{"formula": "gaseous [YH3]2", "xc": "PBE0-D3(BJ)", "shortest Y-H distance, centre to ligand [Å]": 1.994, "longest Y–H distance from central atom to ligand [Å]": 2.128, "intrinsic atomic orbital (IAO) charge of the central Y atom [e]": 0.98, "net atomic charge of the central yttrium atom by Bader partitioning [e]": 1.92, "distance between the two central atoms [Å]": 2.747}